Q: What does SevenNet-l3i5 (machine-learned potential) give for PdCuSb2 (P-3m1)?
A: The compression modulus is 92 GPa.

Q: What does PET-OMat-S+D3(BJ) (machine-learned potential) give for AgS2Sc (#5)?
A: The compression modulus is 77 GPa.

Task: estimate the MACE-MPA-0 (machine-learned potential) result for AuIr4Ni (#123).
Answer: compression modulus 264 GPa

Task: estimate the PET-MAD-S 1.6 (machine-learned potential) result for ZnSc2Hf (P4/mmm).
Answer: compression modulus 69 GPa

Task: estimate the GFN1-xTB (tight binding) result for ordered AlP0.8Sb0.2 (#82).
Answer: compression modulus 68 GPa

Q: What does PET-OMat-S (machine-learned potential) give for Ta6IrPd (I4/mmm)?
A: The compression modulus is 206 GPa.

Q: What does PET-OMat-S (machine-learned potential) give for Pd8Zr (#139)?
A: The compression modulus is 161 GPa.

Task: estimate the PET-OMat-S (machine-learned potential) result for Cu2Nb (#139).
Answer: compression modulus 150 GPa

Q: What does DFT (PBEsol) give for H8PdPtSr2 (#12)?
A: The compression modulus is 42 GPa.

Task: estimate the DFT (PBEsol) result for CoCu3 (#47).
Answer: compression modulus 182 GPa

Task: estimate the PET-OMAD-S (machine-learned potential) result for Cu2AgZn (Pm).
Answer: compression modulus 127 GPa

Task: estimate the DFT (PBEsol) result for MoNb2Ni3Ru3W3 (#2).
Answer: compression modulus 277 GPa

Task: estimate the DFT (PBEsol) result for Al2RhTi (#123).
Answer: compression modulus 150 GPa

Task: estimate the rVV10 result for Cu2C4N2H4IBr (#1).
Answer: compression modulus 18 GPa

Task: estimate the DFT (PBEsol) result for ScRhSe (F-43m).
Answer: compression modulus 127 GPa

Q: What does PET-OMat-S (machine-learned potential) give for In3Lu6N2P (#12)?
A: The compression modulus is 77 GPa.

Q: What does PET-OMat-S (machine-learned potential) give for Cd6SSe4Te (#8)?
A: The compression modulus is 44 GPa.

Q: What does PET-OMat-S (machine-learned potential) give for Ni2Rh3 (#12)?
A: The compression modulus is 220 GPa.

Task: estimate the SOGGA result for Cl6SnZr (#148).
Answer: compression modulus 15 GPa

Q: What does DFT (PBEsol) give for Al2As2Ga2PSb (#1)?
A: The compression modulus is 68 GPa.

Q: What does PET-MAD-S 1.6 (machine-learned potential) give for Al2C2La (#164)?
A: The compression modulus is 125 GPa.

Task: estimate the DFT (PBEsol) result for CsF6HHf (#1).
Answer: compression modulus 5 GPa

Task: estimate the rVV10 result for HfS6Se4Sn4 (#156).
Answer: compression modulus 36 GPa

Q: What does MACE-MPA-0+D3(BJ) (machine-learned potential) give for CdHg2Se3 (#36)?
A: The compression modulus is 44 GPa.